Computed values

## GeSe, freestanding sheet
SCAN results
ionization potential (IP): 4.3 eV